DFT results

Formula  Space group  System  Functional  Remark  Surface energy [J/m2]
La2SO6  C2/c  (001) surface, 11.9 Å film  PBE  doubtful: it includes the strain energy of another functional's geometry  0.83
wurtzite boron nitride  -  (112̄0) surface plane, 10.2-Å-thick slab  non-SCC DFTB+LJ (tight binding)  -  1.48
WN2  P63/mmc  (11-20) surface, 7.3 Å film  PBE  -  3.30
Hf2TiCN2  I4/mmm  (001) surface, 20.6 Å film  PET-OMat-S (machine-learned potential)  -  0.75
B2 RuZr  -  (110) surface plane, 6.9-Å-thick slab  PBEsol  -  2.38
Ga₂AsSb  P3m1, No. 156  (112̄0) surface plane, 8.4-Å-thick slab  SevenNet-l3i5 (machine-learned potential)  -  0.41
IrCo4  C2/m  (100) surface, 10.9 Å film  PBE  -  2.23
tetraindium tritelluride  R3̄m, No. 166  (101̄1) surface plane, 3.7-Å-thick slab  r2SCAN  doubtful: it includes the strain energy of another functional's geometry  0.38
Pb₂TeS  R3̄m, No. 166  (112̄0) surface plane, 6.7-Å-thick slab  revPBE  doubtful: it includes the strain energy of another functional's geometry  0.37
FeSi-type manganese monosilicide  -  (001) surface plane, 4.5-Å-thick slab  PBE  -  2.00
AuInSn₂  P4/mmm, No. 123  (110) surface plane, 9.7-Å-thick slab  r2SCAN  doubtful: it includes the strain energy of another functional's geometry  0.31
C49 hafnium disilicide  -  (001) surface plane, 7.3-Å-thick slab  PET-OMat-S (machine-learned potential)  -  1.52
CoNiAl₂  Cmcm, No. 63  (001) surface plane, 6.1-Å-thick slab  PBE  -  1.73
CrCS  Pmn2₁, No. 31  (100) surface plane, 7.2-Å-thick slab  PBE  doubtful: it includes the strain energy of another functional's geometry  0.63
W₂MoSi₆  C222, No. 21  (001) surface plane, 6.6-Å-thick slab  r²SCAN+rVV10  doubtful: it includes the strain energy of another functional's geometry  2.44
In₂GaP₃  P3m1, No. 156  (112̄0) surface plane, 4.1-Å-thick slab  PBEsol  -  0.56